Simulation summary

compound  symmetry  method  result  measured
AlO<sub>3</sub>Sc perovskite  Pnma  Boltzmann equation in r²SCAN  Wigner coherence term as a fraction of the total lattice thermal conductivity at room temperature (r2SCAN, Boltzmann transport) 5.52 %; ratio of the largest to the smallest principal lattice thermal conductivity at room temperature calculated with r2SCAN 1.16; minimum over directions of the r2SCAN lattice thermal conductivity (LTC) at room temperature 10.87 W/(m·K); r2SCAN average phonon linewidth-to-frequency ratio at room temperature 1.2 %; directionally averaged lattice thermal conductivity κ<sub>L</sub> at room temperature from the r2SCAN phonon BTE 11.74 W/(m·K)  -
2H-CSi  -  r²SCAN  a-axis lattice thermal conductivity at room temperature (r2SCAN, phonon BTE) 501.60 W/(m·K); lattice thermal conductivity along the b axis at room temperature (BTE, r2SCAN) 501.60 W/(m·K); lattice thermal conductivity along [001] at room temperature obtained by solving the BTE with r2SCAN force constants 428.99 W/(m·K); phonon mean free path at 50% cumulative lattice thermal conductivity at room temperature (BTE, r2SCAN) 950.9 nm; Tr(κ<sub>L</sub>)/3 of the isotopically pure material at room temperature (BTE, r2SCAN functional) 537.84 W/(m·K); four-phonon contribution to the total scattering rate of heat-carrying phonons at room temperature (BTE, r2SCAN) 1.2 %  CSi (4H, P63mc): thermal conductivity 345 W/(m K) (single crystal, along c, 300 K, semi-insulating); CSi (6H, P63mc): thermal conductivity 4.9 W/(cm K) (single crystal, in the basal plane, 300 K, n-type, N impurity 1e17 per cm3, longitudinal heat flow)